Computed values

SnK2MgS4 (space group P-42m)
functional: DFT (LDA)
remark: doubtful: it includes the strain energy of another functional's geometry
ΔEf: -1.0 eV per atom

Ti3Co2PtSi3 (space group Cm), +3% uniaxial strain along [001]
functional: DFT (r2SCAN)
largest Pt–ligand distance in the first coordination shell: 3.046 Å
average lateral strain: -0.721 %